Simulation summary

Within GGA-PBEsol, the TiIr8 (110) surface (I4/mmm, #139) (film thickness 11.5 Å) is found to have a surface formation energy of 3.14 J m⁻². Ag12In3Au (Im-3m, #229) was studied in PET-OMat-S (machine-learned potential), where its S-wave velocity of the polycrystalline material equals 1.364 km s⁻¹ and its Debye temperature derived from elastic moduli equals 172.9 K. Within r²SCAN, a neutral N vacancy in Ti3ZnN2 (P63/mmc) (48-atom cell) is found to have an average displacement of first-nearest-neighbor atoms away from the defect site of 0.056 Å and a maximum displacement of a host atom from its unrelaxed position of 0.059 Å. Mn-site Cu in Zr2VMnGe2 (P-4m2, #115) (on 1 of 4 sublattice sites) was studied in r²SCAN (remark: doubtful), where its a-axis length equals 3.781 Å, its c equals 7.160 Å, its average distance from the impurity site to the 8 nearest atoms equals 2.661 Å and its relative change in mean atomic volume equals -0.343 %.